{"compound": "Sb2SSeTe", "system": "two-dimensional crystal, two layers, turned 180°, Te over Sb", "method": "PBE+D3(BJ)", "binding energy per unit area between the two layers [J/m²]": 0.383}
{"compound": "BiSbSTe2", "system": "two-dimensional crystal, two layers, parallel, Te over Te", "method": "MACE-MPA-0+D3(BJ) (machine-learned potential)", "binding energy per unit area between the two layers [J/m²]": 0.246}
{"compound": "GaInSeTe", "system": "two-dimensional crystal, two layers, turned 180°, Te over In", "method": "MACE-MPA-0+D3(BJ) (machine-learned potential)", "binding energy per unit area between the two layers [J/m²]": 0.281}
{"compound": "PtSe2", "system": "two-dimensional crystal, two layers, parallel, Se over a deeper Se", "method": "LDA", "binding energy per unit area between the two layers [J/m²]": 0.345}
{"compound": "SbGaSe2Te", "system": "two-dimensional crystal, two layers, turned 180°, Se over Sb", "method": "PBE+D3(BJ)", "binding energy per unit area between the two layers [J/m²]": 0.440}
{"compound": "BP", "system": "sheet, two layers, turned 180°, B over B", "method": "GFN1-xTB (tight binding)", "binding energy per unit area between the two layers [J/m²]": 0.512}
{"compound": "WSSe", "system": "two-dimensional crystal, two layers, parallel, Se over a hollow", "method": "PBE+D3(BJ)", "binding energy per unit area between the two layers [J/m²]": 0.553}
{"compound": "ScSbTe3", "system": "two-dimensional crystal, two layers, turned 180°, Te over a deeper Te", "method": "PET-MAD-S 1.6+D3(BJ) (machine-learned potential)", "binding energy per unit area between the two layers [J/m²]": 0.388}
{"compound": "Bi2S3", "system": "two-dimensional crystal, two layers, parallel, S over a deeper S", "method": "PBE+D3", "binding energy per unit area between the two layers [J/m²]": 0.348}
{"compound": "WSeTe", "system": "two-dimensional crystal, two layers, parallel, Te over a hollow", "method": "CHGNet 0.3.0+D3(BJ) (machine-learned potential)", "binding energy per unit area between the two layers [J/m²]": 0.574}
{"compound": "Bi2Se3", "system": "two-dimensional crystal, two layers, turned 180°, Se over Bi", "method": "PBE+D3(BJ)", "binding energy per unit area between the two layers [J/m²]": 0.375}
{"compound": "WTe2", "system": "sheet, two layers, parallel, Te over Te", "method": "rev-vdW-DF2", "binding energy per unit area between the two layers [J/m²]": 0.203}